Simulation summary

DFT (PBEsol) run on Sn2SbI (P-6m2, No. 187) finished: mass density = 6.166 g/cm3, avg. NN distance r_NN = 3.139 Å, lattice parameter a = 4.282 Å, lattice parameter c = 8.243 Å, ⟨d⟩ from the I site to its 6 NNs = 3.398 Å
DFT (PBEsol) run on SrO (P63/mmc), started as wurtzite finished: mass density = 4.332 g/cm3, avg. NN distance r_NN = 2.446 Å, lattice parameter a = 4.237 Å, lattice parameter c = 5.110 Å, shortest Sr nearest-neighbor distance = 2.446 Å [experiment: SrO (cubic, Fm-3m): density = 5.1 g/cm³ (298 K)]
DFT (PBEsol) run on 3R delafossite CuYO2 finished: mass density = 5.081 g/cm3, avg. NN distance r_NN = 1.922 Å, lattice parameter a = 3.512 Å, lattice parameter c = 16.93 Å, ⟨d⟩ from the Y site to its 6 NNs = 2.268 Å [experiment: a = 3.533, c = 17.136 Å (delafossite)]
DFT (PBEsol) run on TiNbS4 (I4_1/a, No. 88) finished: mass density = 4.077 g/cm3, avg. NN distance r_NN = 2.341 Å, lattice parameter a = 5.987 Å, lattice parameter c = 12.23 Å, shortest Nb nearest-neighbor distance = 2.521 Å